Computed values

We ran r2SCAN meta-GGA on Be₂GeSiAs₄ in #82 and found that its κph,a (300 K, r2SCAN BTE) is 59.26 W m-1 K-1, its b-axis lattice thermal conductivity at 300 K from the Boltzmann transport equation with r2SCAN is 59.26 W m-1 K-1, its c-axis lattice thermal conductivity at 300 K from the Boltzmann transport equation with r2SCAN is 56.20 W m-1 K-1, its r2SCAN BTE mean free path Λ50 at 50% thermal conductivity accumulation at 300 K is 410.2 nm, its isotopically pure average lattice thermal conductivity at 300 K (r2SCAN, BTE) is 61.39 W m-1 K-1 and its four-phonon scattering fraction for heat-carrying modes at 300 K from the Boltzmann transport equation with r2SCAN is 5.9 %.
We ran r2SCAN meta-GGA on HgZnTeS in R3m (remark: without scattering by electrons) and found that its κph,a (300 K, r2SCAN BTE) is 2.33 W m-1 K-1, its b-axis lattice thermal conductivity at 300 K from the Boltzmann transport equation with r2SCAN is 2.33 W m-1 K-1, its c-axis lattice thermal conductivity at 300 K from the Boltzmann transport equation with r2SCAN is 1.30 W m-1 K-1, its isotopically pure average lattice thermal conductivity at 300 K (r2SCAN, BTE) is 2.01 W m-1 K-1 and its maximum directional lattice thermal conductivity at 300 K from the Boltzmann transport equation with r2SCAN is 2.33 W m-1 K-1.